First-principles data

- orthorhombic Ni₅Pd₃Cu₄Sn₄ (No. 47): LDA mean density of states in a window of roughly ±0.4 eV centred on EF 0.545 states/eV per atom
- Ti6CoNi2Pd3 (Cmmm): r2SCAN+rVV10 (remark: doubtful: the cell and its end members may not have kept one structure) enthalpy of mixing ΔH_mix from the P4/mmm end members Ti₂CoPd and Ti₂NiPd 2.703 meV atom⁻¹
- rhombohedral BaMnS₂O₈ (No. 148), neutral V_O center (3-fold site), supercell size: 36 atoms: PBEsol net spin magnetic moment per cell 15 μB, maximum spin magnetic moment on a single atom 4.306 μB
- tetragonal germanium diselenide (No. 92): PBEsol atomic volume 26.2 Å^3/atom
- ordered Mg₀.₅Zn₀.₅O, (001) film, ~12 Å thick ({110} of the parent cubic lattice), outermost Zn replaced by Cu: LDA (remark: doubtful) vacuum work function 6.24 eV
- eulytine (bismuth orthosilicate), Nb_Bi center, on 1 of 8 sublattice sites: r2SCAN net spin magnetic moment per cell 2 μB
- tetragonal TaCuGe₂ (No. 129), neutral V_Ta center, supercell size: 32 atoms: PBEsol mean density of states in a window of roughly ±0.4 eV centred on EF 0.271 states/eV per atom
- tetragonal Rb₂NiBr₄Cl₂(101) surface (No. 139), 5.8 Å thick layer: HSE06 theoretical lowest direct band-gap energy E_dir 1.531 eV